Simulation summary

(1 1 0)-oriented GaCoIrSc surface [No. 216], 12.9 Å thick layer by DFT-LDA (remark: doubtful: it includes the strain energy of another functional's geometry) => surface energy 2.2 J/m²
(11-20)-oriented SnCdAsSb surface [No. 160], 8.9 Å thick layer by optB86b-vdW (remark: doubtful: it includes the strain energy of another functional's geometry) => surface energy 0.5 J/m²
(11-20)-oriented Hf4C2SiGe surface [No. 187], 4.9 Å thick layer by MACE-MPA-0 (machine-learned potential) => surface energy 2.0 J/m²
(1 1 0)-oriented Ni5Ti3 surface [No. 123], 6.5 Å thick layer by DFT (r2SCAN) => surface energy 2.0 J/m²
Rb2KOCl [Cmcm], (110) surface, 3.9 Å film by hybrid DFT (HSE06) => surface energy 0.2 J/m²
CsLaSTe [R3m], (11-20) surface, 8.9 Å film by optB88-vdW (remark: doubtful: it includes the strain energy of another functional's geometry) => surface energy 0.6 J/m²
(1 0 0)-oriented HfGeSe surface [No. 129], 7.4 Å thick layer by DFT (r2SCAN) => surface energy 1.2 J/m²
(1 0 0)-oriented PtHfSr surface [No. 129], 4.7 Å thick layer by MS0 (remark: doubtful: it includes the strain energy of another functional's geometry) => surface energy 1.0 J/m²